{"compound": "wulfenite (PbMoO4)", "space_group": "I41/a", "system": "(001) surface, 9.0 Å film", "method": "DFT-PBE", "electron affinity [eV]": 4.2}
{"compound": "rutile GeO2(110)", "space_group": "P42/mnm", "system": "d_slab = 12.7 Å", "method": "DFT-PBE", "electron affinity [eV]": 6.6}